Simulation summary

IrSi deposition on the Si-terminated (011) face of IrSi (indexed with b < a < c) by thermal ALD with successive exposures to dicarbonyl(η5-cyclopentadienyl)iridium(I) and Si₂H₆, doses: 10 Pa for 2 s then 100 Pa for 10 s, with 5 s purges; a mean-field microkinetic model on rev-vdW-DF2 (worse than guessing on published processes) (remark: this model missed its lab check; growth from the precursor alone may be false; the precursor already loosens a ligand as it lands; the model has no sink for the precursor's carbon, so any that stays limits growth; no growth of IrSi, with solid SiC favoured; that may be false, as this functional puts deposition too far uphill); net growth per cycle (GPC) of Ir at 100 °C 0.00 atoms/nm²; net growth per cycle (GPC) of Si at 100 °C 0.00 atoms/nm²
thermal ALD growth of Ir on the Ir(111) substrate with an Ir(MeCp)(chd) half-cycle followed by the H₂O₂ half-cycle, doses: 10 Pa for 2 s then 100 Pa for 10 s, with 5 s purges, chd: 1,3-cyclohexadiene; a mean-field microkinetic model on rev-vdW-DF2 (worse than guessing on published processes) (remark: this model missed its lab check; the model has no sink for the precursor's carbon, so any that stays limits growth; no growth of Ir, with solid C favoured; that may be false, as this functional puts deposition too far uphill); net growth per cycle (GPC) of Ir at 100 °C 0.00 atoms/nm²